First-principles data

According to HSE06, rhombohedral CdPbO3 (space group R-3, No. 148) (using the CdSnO3 cell parameters) has a calculated smallest valence-to-conduction band gap at the same k-point of 1.550 eV.

According to r²SCAN+rVV10, orthorhombic MgSn3O4 (space group Amm2, No. 38) has a calculated smallest valence-to-conduction band gap at the same k-point of 2.479 eV.

According to HSE06, Al3B2As5 (space group R3m) (+2.4% biaxial strain in the (10-10) plane) has a calculated smallest valence-to-conduction band gap at the same k-point of 1.098 eV, a ΔE vs. the undeformed cell of 13.80 meV atom⁻¹ and an average in-plane normal stress (+ tensile, − compressive) of 4.665 GPa.

According to HSE06, 10H-ZnS (space group P63mc) (-0.75% biaxial strain in the (11-20) plane) has a calculated smallest valence-to-conduction band gap at the same k-point of 3.420 eV. In the lab, unstrained ZnS (β, F-43m) shows a band gap of 3.6 eV (0 K).

According to HSE06, tetragonal RbCaH2F (space group P4/mmm, No. 123) has a calculated smallest valence-to-conduction band gap at the same k-point of 4.244 eV.

At the DD-r²SCANH+SOC level, trigonal BeCd2Te3 (space group P3m1, No. 156) (under biaxial strain of +2.4% in the (0001) plane) shows a calculated smallest valence-to-conduction band gap at the same k-point of 1.974 eV.

According to HSE06, rhombohedral Ga4As3Sb (space group R3m, No. 160) has a calculated smallest valence-to-conduction band gap at the same k-point of 0.379 eV. Measurements on GaAs0.75Sb0.25 (alloy, F-43m) find a band gap of 1.08 eV (film, 300 K, photoemission).

According to mBJ, trigonal LaPbSbO6 (space group P312, No. 149) (under an applied pressure of 15 GPa) has a calculated smallest valence-to-conduction band gap at the same k-point of 3.902 eV.

At the HSE06 level, CuCd2GaTe4 (space group I-42m) shows a calculated smallest valence-to-conduction band gap at the same k-point of 1.321 eV.

According to HSE06, orthorhombic InAl4NAs4 (space group Imm2, No. 44) has a calculated smallest valence-to-conduction band gap at the same k-point of 1.343 eV.

At the WC level, monoclinic CsKAg2O4 (space group C2, No. 5) (under biaxial strain of -3% in the (001) plane) shows a calculated smallest valence-to-conduction band gap at the same k-point of 1.421 eV.

At the PBE0 level, B4P2AsSb (space group P-4m2) (-4.5% uniaxial strain along [001], other dimensions held) shows a calculated smallest valence-to-conduction band gap at the same k-point of 2.053 eV.

According to BLYP, monoclinic Sc5GaN6 (space group P2/m, No. 10) has a calculated smallest valence-to-conduction band gap at the same k-point of 0.405 eV.

According to WC, trigonal TlGeSbI6 (space group P312, No. 149) has a calculated smallest valence-to-conduction band gap at the same k-point of 1.397 eV.

According to HSE12s, tetragonal Ti2Pt2GeSi (space group P-4m2, No. 115) has a calculated smallest valence-to-conduction band gap at the same k-point of 1.578 eV.

At the PBEsol level, orthorhombic Na2ZnSiS2Se2 (space group Fmm2, No. 42) (under biaxial strain of +2.4% in the (010) plane) shows a calculated smallest valence-to-conduction band gap at the same k-point of 1.439 eV.